Computed values

Crystal	Symmetry	Case	Theory	Remark	Bulk resistivity at room temperature [μΩ-cm]
V6CO2	P-31m	on the lattice of Ti6CO2	DFT-r2SCAN	doubtful	138